Simulation summary

Task: estimate the HISS result for orthorhombic BaSrHf2O6 in Imm2 (remark: without LO-TO splitting).
Answer: maximum zone-center phonon frequency (no LO-TO splitting) 845 cm⁻¹

Q: What does r2SCAN meta-GGA give for tetragonal Sr2SeH2 in I4/mmm?
A: The hole effective mass mh* harmonically averaged over directions is 0.931 m0.